Formula, Symmetry, System, Method, Mean atomic volume [A^3/atom]
Cd3ZnTe4, Amm2, -3% uniaxial strain along [100], r2SCAN+rVV10+SOC, 32.5